Computed values

compound  functional  remark  600 K thermal conductivity by the Allen-Feldman (AF) method [W/(m·K)]
a-Te₅₀S₃₄Ge₁₆  r2SCAN+rVV10  a learned potential made the glass; the alloy has partly unmixed; this method failed its lab check; its conductivities tend to be low  0.134